Ta2MoRe in Fm-3m, no. 225 / r2SCAN meta-GGA / rigidity modulus 124 GPa / modulus of elasticity in tension 323 GPa
Ba8Sr8Ti15GeO48 in I4mm, no. 107 / r2SCANh / ΔH_f -3.4 eV/atom
NbNiGe in Pnma, no. 62 / DFT (PBEsol) / bulk modulus 209 GPa
BaAu2SnS4 in C2221, no. 20 / the study of doping limits (r2SCAN+rVV10, against HSE06's band edges) / n-type dopability limit below the conduction-band minimum (CBM) 0.37 eV
LaNi3B in Imma, no. 74 / r2SCAN meta-GGA / V/N 14 Å³ per atom
calcium metagermanate perovskite in Pnma, no. 62 / r2SCAN+U / calculated bandgap energy 2.9 eV
ZrMnGe in Pnma, no. 62 / r2SCAN meta-GGA / crystal density 7.10 g/cm^3 / energy relative to competing phases 6 meV per atom / crystal binding energy relative to isolated atoms 4.97 eV/atom / Fermi-level density of states 0.26 per eV per atom
alpha-manganese molybdate, neutral molybdenum vacancy, Mo-rich / r2SCAN meta-GGA / formation enthalpy 9.5 eV
tetragonal barium molybdate / r2SCAN meta-GGA / r2SCAN high-frequency relative permittivity 3.43
potassium digermanate (K2Ge2O5) in C2/c, no. 15 / r2SCAN+rVV10 / crystal density 3.25 g/cm^3 / energy relative to competing phases 53 meV per atom / crystal binding energy relative to isolated atoms 4.62 eV/atom
Tl2CaSe2 in Ibam, no. 72 / r2SCAN+rVV10 / calculated bandgap energy 1.4 eV
Zr3PbO in Cmcm, interstitial Be / r2SCAN meta-GGA (remark: with one O atom pushed out of its site, with the framework broken) / binding energy for single-Be insertion -0.94 eV
Ca9Sn3O2 in P4/mmm, no. 123 / r2SCAN+rVV10 / crystal density 3.62 g/cm^3 / energy relative to competing phases 19 meV per atom / crystal binding energy relative to isolated atoms 4.04 eV/atom
NaV4O8 in Cm, no. 8 / r2SCAN+U / crystal density 4.07 g/cm^3 / energy relative to competing phases 47 meV per atom
BiIn2Te3 in Immm, no. 71, neon in an interstitial position / r2SCAN+rVV10 / binding energy for single-Ne insertion -1.35 eV / partial atomic volume of a single added Ne atom 24.3 Å³ / M_tot(host cell + one Ne atom) − M_tot(host cell) 0.00 Bohr magnetons
Mg3Pd7As4 (010) in C2/m, no. 12 / r2SCAN meta-GGA / WF 4.4 eV
ZrGe4O10 (112) in P-1, no. 2 / r2SCAN meta-GGA (remark: perhaps lowered by a distortion) / E_surf 1.0 J/m2
TiPt12In3 in Im-3m, (111) surface / r2SCAN meta-GGA / WF 5.1 eV
WPt in Fd-3m, no. 227 / r2SCAN meta-GGA / V/N 15 Å³ per atom
ordered Hf0.75Ti0.25O2 in I-42m, no. 121, polonium dopant on a titanium site / the study of a defect (r2SCAN, along one configuration coordinate) / full width at half height of the defect luminescence band at 300 K 0.62 eV / Huang–Rhys parameter S of the defect center 11.3
Ag8Mg16Ga7SbTe32 (101) in I-42m, no. 121 / r2SCAN meta-GGA / E_surf 0.4 J/m2
β-gallium oxide (100) in C2/m, no. 12, slab: large / the study of adsorption in HSE06+D4 (starting from r2SCAN's structures) / E_ads of NH3 (HSE06+D4) -0.89 eV
La3Pt2 (0001) in R-3, no. 148 / r2SCAN meta-GGA / WF 2.9 eV
CrMo7F48 in Immm, no. 71 / HSE06+D3 / calculated direct gap E_g^dir 3.87 eV / crystal density 2.75 g/cm^3 / energy relative to competing phases 29 meV per atom
NaV2O4 in Pnma, (010) surface / r2SCAN meta-GGA (remark: on (010), next to O and V) / r²SCAN co-adsorption energy of adjacent H2 fragments 0.02 eV
CaZnSn (10-12) in P63/mmc, no. 194 / r2SCAN meta-GGA / WF 3.4 eV
BaSn3O4 in P-62c, no. 190 / HSE06 hybrid DFT / ΔH_f -1.7 eV/atom
Sr5Si2N6 (11-2) in C2/c, no. 15 / r2SCAN meta-GGA / E_surf 0.9 J/m2
Sc3AlO6 in R3, no. 146 / r2SCAN meta-GGA / magnetization M 0.0 μB per atom
Ti3Sn2O10 in P42/mnm, no. 136 / r2SCAN+rVV10 / magnetization M 0.0 μB per atom
La5AsS4 in I4/mmm, no. 139 / r2SCAN+rVV10 / crystal density 5.71 g/cm^3 / energy relative to competing phases 8 meV per atom / crystal binding energy relative to isolated atoms 5.99 eV/atom / Fermi-level density of states 0.46 per eV per atom
kotoite (magnesium orthoborate) / r2SCAN+rVV10 / bulk modulus 139 GPa